| Compound | System | Functional | Remark | Gibbs energy rise at 25 °C (between the two points that set ωB97M-V's barrier) [kJ/mol] |
|---|---|---|---|---|
| acid hydrolysis of the Ge–N bond by aqueous H3O⁺ in the GeF3-NH2 cluster model of an oxidized germanium nitride surface | 3 further explicit waters, etchant at 1 mol/L, associative path | B3LYP-D4/C-PCM | this method missed its lab check | 96.5 |